With GGA-PBEsol, we obtain for Al$_{8}$AgTi$_{2}$ (space group P4/mmm) an elastic constant C33 of 125.2 GPa, an elastic constant C44 of 63.09 GPa, a Poisson's ratio (Hill average) of 0.272, a longitudinal speed of sound in a polycrystal of 6.683 km/s, a transverse speed of sound in a polycrystal of 3.741 km/s and an elastic Debye temperature of 488.9 K. Calculations on AlPt$_{3}$Hf$_{2}$ (space group R$\bar{3}$m) with GGA-PBEsol yield an elastic constant C33 of 385.4 GPa, an elastic constant C44 of 41.13 GPa, a Drude plasma energy (mean over directions) of 3.166 eV, a Drude plasma energy (in the basal plane) of 3.074 eV, a Drude plasma energy (along c) of 3.342 eV and a resistivity times mean free path, ρλ (mean over directions) of 13.60 10⁻¹⁶ Ω m². Calculations on Ru$_{6}$WTa (space group P4/mmm) with GGA-PBEsol yield an elastic constant C33 of 472.4 GPa, an elastic constant C44 of 213.3 GPa, a Poisson's ratio (Hill average) of 0.280, a longitudinal speed of sound in a polycrystal of 6.164 km/s, a transverse speed of sound in a polycrystal of 3.410 km/s and an elastic Debye temperature of 468.1 K. Calculations on SnInAg$_{6}$ (space group P$\bar{6}$m2) with GGA-PBEsol yield an elastic constant C33 of 166.2 GPa, an elastic constant C44 of 34.51 GPa, a Poisson's ratio (Hill average) of 0.360, a longitudinal speed of sound in a polycrystal of 3.773 km/s, a transverse speed of sound in a polycrystal of 1.764 km/s and an elastic Debye temperature of 225.8 K. Calculations on LiBa$_{2}$O$_{2}$Br (space group R$\bar{3}$m) with GGA-PBEsol yield an elastic constant C33 of 72.54 GPa, an elastic constant C44 of 11.46 GPa, a Poisson's ratio (Hill average) of 0.357, a longitudinal speed of sound in a polycrystal of 3.834 km/s, a transverse speed of sound in a polycrystal of 1.807 km/s and an elastic Debye temperature of 207.2 K. Calculations on Ti4GaO2S (space group P-6m2) with GGA-PBEsol yield an elastic constant C33 of 288.3 GPa, an elastic constant C44 of 119.8 GPa, a Poisson's ratio (Hill average) of 0.290, a longitudinal speed of sound in a polycrystal of 7.255 km/s, a transverse speed of sound in a polycrystal of 3.942 km/s and an elastic Debye temperature of 570.1 K. With rVV10, we obtain for SnWS$_{2}$Se$_{2}$ (space group P$\bar{3}$m1) an elastic constant C33 of 42.87 GPa, an elastic constant C44 of 12.96 GPa and a Poisson's ratio (Hill average) of 0.263. With GGA-PBEsol, we obtain for PdAuLaGe$_{2}$ (space group I$\bar{4}$m2) an elastic constant C33 of 170.7 GPa, an elastic constant C44 of 52.21 GPa, a Drude plasma energy (mean over directions) of 5.282 eV, a Drude plasma energy (in the basal plane) of 4.686 eV, a Drude plasma energy (along c) of 6.309 eV and a resistivity times mean free path, ρλ (mean over directions) of 13.43 10⁻¹⁶ Ω m². Calculations on W$_{2}$Nb$_{2}$CN$_{3}$ (space group P3m1) with GGA-PBEsol yield an elastic constant C33 of 795.6 GPa, an elastic constant C44 of 267.3 GPa, a Poisson's ratio (Hill average) of 0.223, a longitudinal speed of sound in a polycrystal of 7.526 km/s, a transverse speed of sound in a polycrystal of 4.492 km/s and an elastic Debye temperature of 678.5 K. Calculations on Au$_{2}$ZnCaBa (space group I$\bar{4}$m2) with GGA-PBEsol yield an elastic constant C33 of 75.75 GPa, an elastic constant C44 of 8.92 GPa, a Drude plasma energy (mean over directions) of 3.978 eV, a Drude plasma energy (in the basal plane) of 3.789 eV, a Drude plasma energy (along c) of 4.330 eV and a resistivity times mean free path, ρλ (mean over directions) of 16.73 10⁻¹⁶ Ω m². With GGA-PBEsol, we obtain for PdTi$_{6}$Sb$_{2}$ (space group P$\bar{6}$2m) an elastic constant C33 of 178.4 GPa, an elastic constant C44 of 79.56 GPa, a Poisson's ratio (Hill average) of 0.293, a longitudinal speed of sound in a polycrystal of 5.717 km/s, a transverse speed of sound in a polycrystal of 3.091 km/s and an elastic Debye temperature of 395.2 K. Calculations on TaNb6Pd (space group I4/mmm) with HSE yield an elastic constant C33 of 274.9 GPa, an elastic constant C44 of 51.67 GPa, a Poisson's ratio (Hill average) of 0.357, a longitudinal speed of sound in a polycrystal of 5.204 km/s, a transverse speed of sound in a polycrystal of 2.456 km/s and an elastic Debye temperature of 317.2 K.